First-principles data

With r2SCAN, we obtain for a self-trapped hole in Zn₂SeS in P3m1, #156 (remark: no self-trapped carrier was found) a trapping energy E_trap of 0.00 eV. Calculations on the (100) facet of lithium tetrafluoroantimonate(III) (LiSbF₄) in P2₁3, #198 (top layer F, then F, Sb and Li, from the bulk band edges) with HSE06 yield an electron affinity χ of 1.44 eV. With r2SCAN, we obtain for the (Al_Si + B_Si) complex in 3C-carborundum a (0/1-) thermodynamic transition level above the valence band edge of 0.27 eV and a (1-/2-) thermodynamic transition level above the valence band edge of 0.75 eV. Calculations on a random alloy of ZnSiAs0.5P1.5 in I-42d with r2SCAN yield a cell volume per atom of 19.5 Å3/atom.